First-principles data

| Crystal | Symmetry | Case | Functional | Remark | Result |
|---|---|---|---|---|---|
| zinc selenide (ZnSe) | - | lead on the zinc site, 12.5% Pb | DFT (PBEsol) | - | computed HOMO-LUMO gap 0.000 eV |
| rocksalt tin telluride | - | platinum on the tin site, 1 in 16 | DFT (PBEsol) | - | computed HOMO-LUMO gap 0.000 eV |
| Hf3S3Se2Te | - | sheet | WC | - | computed HOMO-LUMO gap 0.195 eV |
| cesium octahydrotriborate (CsB3H8) | Cmcm, #63 | neutral vacancy on the hydrogen sublattice (site 2 of 3), 72-atom cell | PBE0 | - | computed HOMO-LUMO gap 3.133 eV; net μ_spin per cell 1 μB; largest single-site spin moment (m_max) 0.100 μB |
| CrAl | Fd-3m, #227 | iron on the chromium site, 1 in 16 | DSH | doubtful: the moment doesn't fit the electron count, so bands are partly filled on this k-mesh | computed HOMO-LUMO gap 0.000 eV; net μ_spin per cell 5.752 μB; largest single-site spin moment (m_max) 3.893 μB |
| In3GaP2As2 | P-4m2, #115 | neutral gallium on the arsenic site (site 3 of 3), 32-atom cell | DFT (PBEsol) | - | computed HOMO-LUMO gap 0.000 eV |
| Al7P2AsSb4 | R3m, #160 | tin on the antimony site (site 1 of 4), 1 in 16 | HSE06 hybrid DFT | - | computed HOMO-LUMO gap 0.000 eV |
| magnesium orthosilicate (Mg2SiO4) | Cmc21, #36 | chromium on the silicon site, 1 in 6 | r2SCAN meta-GGA | - | computed HOMO-LUMO gap 0.682 eV |
| ordered Sn0.25Ge0.375Si0.375 | Amm2, #38 | neutral vacancy on the tin sublattice, 32-atom cell | DFT (PBEsol) | - | computed HOMO-LUMO gap 0.000 eV |
| cadmium selenide (CdSe) | Fm-3m, #225 | silver on the cadmium site, 1 in 16 | DFT-LDA | - | computed HOMO-LUMO gap 0.000 eV |
| ordered MoS0.5Te1.5 | P-6m2, #187 | niobium on the molybdenum site (site 1 of 3), 1 in 12 | rVV10 | - | computed HOMO-LUMO gap 0.000 eV |
| RbAgO2 | Cmcm, #63 | chlorine on the oxygen site, 1 in 16 | DFT (PBEsol) | - | computed HOMO-LUMO gap 0.207 eV |
| Sn3Ge5Si4 | Cm, #8 | - | vdW-DF3-opt1 | - | computed HOMO-LUMO gap 0.000 eV |
| Sb2SSeTe | - | tin on the antimony site (site 4 of 6) in a sheet, 1 in 18 | HSE06 hybrid DFT | - | computed HOMO-LUMO gap 0.000 eV |
| K2BaMnV2O8 | P-3m1, #164 | neutral vacancy on the oxygen sublattice (5-fold site), 28-atom cell | DFT (PBEsol) | - | computed HOMO-LUMO gap 0.523 eV |
| Al25Te2P27 | R3m, #160 | far pair | DFT (PBEsol) | - | computed HOMO-LUMO gap 0.000 eV |
| In3AlAsSb3 | Amm2, #38 | lead on the aluminum site, 1 in 4 | HSE06 hybrid DFT | - | computed HOMO-LUMO gap 0.000 eV |
| ordered Sn0.1Ge0.3Si0.6 | Imm2, #44 | - | GFN1-xTB (tight binding) | - | computed HOMO-LUMO gap 0.032 eV |
| Pb3SnSSe3 | Amm2, #38 | neutral vacancy on the selenium sublattice (next to 4 Pb and 2 Sn), 32-atom cell | HISS+SOC | - | computed HOMO-LUMO gap 0.104 eV |
| Sn4Ge4AsO15 | Imm2, #44 | - | optB86b-vdW | - | computed HOMO-LUMO gap 0.000 eV |
| Al6AsSb5 | Cm | neutral Sb-on-Al antisite (site 3 of 6), 48-atom cell | MN15 | - | computed HOMO-LUMO gap 1.662 eV |
| SrCaAuN | P21/m, #11 | magnesium on the calcium site, 1 in 8 | DFT (PBEsol) | - | computed HOMO-LUMO gap 0.000 eV |
| chalcopyrite silver aluminum selenide | - | rhodium on the aluminum site, 1 in 8 | DD-RSH-CAM | - | computed HOMO-LUMO gap 0.000 eV; net μ_spin per cell 2 μB; largest single-site spin moment (m_max) 1.644 μB |
| Sn2Ge6Se3Te5 | Pm, #6 | - | DFT (PBEsol) | - | computed HOMO-LUMO gap 0.000 eV |
| InGa7P5As3 | Cm, #8 | neutral vacancy on the phosphorus sublattice (site 5 of 5), 32-atom cell | r2SCAN+D3(BJ)-ATM | - | computed HOMO-LUMO gap 0.000 eV |
| Ga7P6Sb | R3m | neutral Sb-on-Ga antisite (site 4 of 7), 42-atom cell | CAM-B3LYP | - | computed HOMO-LUMO gap 2.358 eV |
| Ga4NAs3 | Pm, #6 | - | r2SCAN+rVV10 | - | computed HOMO-LUMO gap 0.000 eV |
| Sb4Te3 | C2/m, #12 | arsenic on the antimony site (site 4 of 4), 1 in 24 | HSE06+D3(BJ) | - | computed HOMO-LUMO gap 0.000 eV |
| Cs3Cl2Br | P-3m1 | O substituting for Cl, 1 in 8 | HSE06 hybrid DFT | - | computed HOMO-LUMO gap 3.570 eV; net μ_spin per cell 1 μB; largest single-site spin moment (m_max) 0.972 μB |
| In3BN4 | P-43m | Be substituting for B, 1 in 8 | HSE06 hybrid DFT | doubtful: the run may have ended in a false, metastable or unconverged electronic or spin state | computed HOMO-LUMO gap 0.000 eV |
| In3Ga21Te11BrS12 | P31m, #157 | - | rVV10 | - | computed HOMO-LUMO gap 0.000 eV |
| niobium tetratelluride (NbTe4) | C2/c, #15 | lutetium on the niobium site, 1 in 6 | HSE06 hybrid DFT | - | computed HOMO-LUMO gap 0.000 eV |